compound; space group; case; method; surface energy [J/m2]
Cu3AsSe4; I-42m; (112) surface; r²SCAN; 0.33